Calculated properties

PBEsol predicts that a lone Mo adatom at a step of Ta(110) whose edge runs along a close-packed row has a relative energy of the lower-edge step site (terrace = 0) of -1.244 eV.
r2SCAN+rVV10 predicts that a single Au adatom at a close-packed step of Cu(100) has a relative energy of the lower-edge step site (terrace = 0) of -0.365 eV.
PBEsol gives Rh/Rh(111), single adatom at an A-type step with alternating Rh and Ti edge atoms (remark: the added element's arrangement is assumed) a relative energy of the lower-edge step site (terrace = 0) of -1.401 eV.
PBEsol gives a single W adatom at a square-microfacet (A-type) step on the Ru(0001) surface (remark: the adatom is metastable, as it's lower once it enters or rearranges the surface) a relative energy of the lower-edge step site (terrace = 0) of -1.333 eV.